First-principles data

one-shot HSE06 on r2SCAN+rVV10 orbitals and geometries predicts that a free-standing ZrO2 slab (parent phase: monoclinic P21/c, orientation: (111), cation layers: 6) (bare, doped with 2 N for O and 1 O vacancy per 49 Å² cell, dopants in the middle layers) (remark: not checked against measurements; the k-mesh can miss a band edge) has an ionisation energy (mean of both faces) of 7.51 eV, an electron affinity averaged over both surfaces of 2.99 eV and a calculated energy band gap (counting any surface states) of 4.5 eV.